Simulation summary

With HSE06 + SOC, we obtain for the AlP₀.₁₂₅As₀.₈₇₅/GaSb₀.₂₅P₀.₇₅ heterojunction, pseudomorphic on GaAs(110) a CBO (GaSb0.25P0.75 − AlP0.125As0.875) of 0.246 eV, a VBO (AlP0.125As0.875 − GaSb0.25P0.75) of -0.705 eV, a computed bandgap of AlP0.125As0.875 of 1.987 eV and a computed bandgap of GaSb0.25P0.75 of 1.527 eV.
Calculations on the Pb0.5Sr0.5SnO3/SrTi0.5Zr0.5O3 heterojunction, pseudomorphic on SrTi0.5Zr0.5O3(001) with a dielectric-dependent hybrid + SOC (remark: this method failed a lab check: barrier for electrons) yield a CBO (SrTi0.5Zr0.5O3 − Pb0.5Sr0.5SnO3) of 0.564 eV.
With HSE06 + SOC, we obtain for the Ga₀.₈₇₅Al₀.₁₂₅N/Ga₀.₆₂₅Al₀.₃₇₅N heterojunction, pseudomorphic on AlN(0001) a CBO (Ga0.625Al0.375N − Ga0.875Al0.125N) of 0.312 eV, a computed bandgap of Ga0.875Al0.125N of 3.584 eV and a computed bandgap of Ga0.625Al0.375N of 4.133 eV.
Calculations on the SrSnO₃/BaTiO₃ heterojunction, pseudomorphic on La₀.₅Bi₀.₅ScO₃(001) with a dielectric-dependent hybrid + SOC (remark: this method failed a lab check: barrier for electrons) yield a CBO (BaTiO₃ − SrSnO₃) of -0.211 eV.
Calculations on In0.125Al0.875P/GaAs on GaAs(001) with HSE06 + SOC yield a CBO (GaAs − In₀.₁₂₅Al₀.₈₇₅P) of 0.202 eV, a VBO (In₀.₁₂₅Al₀.₈₇₅P − GaAs) of -0.847 eV, a computed bandgap of In₀.₁₂₅Al₀.₈₇₅P of 1.949 eV and a computed bandgap of GaAs of 1.304 eV.
With HSE06 + SOC, we obtain for the Al0.9375In0.0625P/In0.125Al0.875As0.25P0.75 heterojunction, pseudomorphic on Al0.9375In0.0625P(001) a CBO (In0.125Al0.875As0.25P0.75 − Al0.9375In0.0625P) of 0.039 eV, a VBO (Al0.9375In0.0625P − In0.125Al0.875As0.25P0.75) of -0.279 eV, a computed bandgap of Al0.9375In0.0625P of 2.228 eV and a computed bandgap of In₀.₁₂₅Al₀.₈₇₅As₀.₂₅P₀.₇₅ of 1.987 eV.
Calculations on Al0.875Ga0.125As0.0625Sb0.9375/Zn0.5Mg0.5S0.25Te0.75 on GaSb(110) with HSE06 + SOC (remark: this method failed a lab check: barrier for electrons) yield a CBO (Zn₀.₅Mg₀.₅S₀.₂₅Te₀.₇₅ − Al₀.₈₇₅Ga₀.₁₂₅As₀.₀₆₂₅Sb₀.₉₃₇₅) of -0.213 eV.
With HSE06 + SOC, we obtain for the AlSb₀.₃₇₅As₀.₆₂₅/GaSb₀.₅As₀.₅ heterojunction, pseudomorphic on In₀.₈₁₂₅Ga₀.₁₈₇₅P(001) a CBO (GaSb0.5As0.5 − AlSb0.375As0.625) of -0.172 eV, a VBO (AlSb0.375As0.625 − GaSb0.5As0.5) of -0.545 eV, a computed bandgap of AlSb0.375As0.625 of 1.517 eV and a computed bandgap of GaSb0.5As0.5 of 0.800 eV.